Simulation summary

PBEsol run on BaPbHf2O6 [Pmm2], +2.25% shear strain between [001] and [010] finished: mean distance to the nearest neighbour = 2.174 Å, shortest distance from O to its first shell of neighbours = 2.016 Å, longest distance from O to its first shell of neighbours = 2.133 Å
HSE06 run on orthorhombic Sr2TaNO3 [Immm, No. 71], +3% biaxial strain in the (001) plane, other dimensions held finished: mean distance to the nearest neighbour = 2.170 Å, shortest distance from N to its first shell of neighbours = 2.087 Å, longest distance from N to its first shell of neighbours = 2.087 Å
r²SCAN+rVV10 run on trigonal Sb2CuTe4 [P3m1, No. 156], on the lattice of Sb2AgTe4 finished: mean distance to the nearest neighbour = 2.812 Å, mean distance from the Cu site to its 4 nearest neighbours = 2.556 Å
HSE06 run on tetragonal Rb2CdGeSe4 [I-4, No. 82], +3% shear strain between [100] and [001] finished: mean distance to the nearest neighbour = 2.682 Å, shortest distance from Cd to its first shell of neighbours = 2.658 Å, longest distance from Cd to its first shell of neighbours = 2.670 Å